{"formula": "RbO3Cl", "sg": "R3m", "xc": "PBEsol", "Voigt–Reuss–Hill shear modulus [GPa]": 9.05, "E_Hill [GPa]": 22.65, "elastic tensor component C11 [GPa]": 37.55, "elastic tensor component C12 [GPa]": 12.37, "elastic tensor component C13 [GPa]": 11.68}
{"formula": "IrPtAl2", "sg": "P4/mmm", "xc": "PET-OMat-S (machine-learned potential)", "Voigt–Reuss–Hill shear modulus [GPa]": 74.76, "E_Hill [GPa]": 199.4, "elastic tensor component C11 [GPa]": 316.6, "elastic tensor component C12 [GPa]": 131.6, "elastic tensor component C13 [GPa]": 167.6, "elastic tensor component C33 [GPa]": 240.7}